Simulation summary

[DFT-HSE06] PaRbF6 [#163]: calculated minimum vertical gap between the valence and conduction bands = 6.90 eV
[DFT-r2SCAN] TlCs3F6 [#148]: mass density = 5.05 g/cm^3, E_hull (compound itself excluded from the hull) = -13 meV atom⁻¹, E_coh per atom = 3.59 eV atom⁻¹
[HSEsol] ZnCsAs [#194]: E_f = -0.51 eV atom⁻¹
[DFT-r2SCAN] CuAgBaS2 [#119]: mass density = 5.89 g/cm^3, E_hull (compound itself excluded from the hull) = 92 meV atom⁻¹, E_coh per atom = 3.96 eV atom⁻¹
[r²SCAN+rVV10] DyB3O6 [#1] (remark: 4f moments left out): magnetic moment = 0.00 μB per atom
[r²SCAN+rVV10] TaCs2OF5 [#107]: calculated E_g = 5.62 eV
[DFT-r2SCAN] MnPdSb [P4/nmm]: energy of the lowest non-ferromagnetic order relative to the ferromagnetic state = 51 meV per magnetic atom
[DFT-PBE] Co6W7 [#166]: mass density = 15.77 g/cm^3, E_hull (compound itself excluded from the hull) = 5 meV atom⁻¹, E_coh per atom = 6.89 eV atom⁻¹, N(E_F) = 0.94 per eV per atom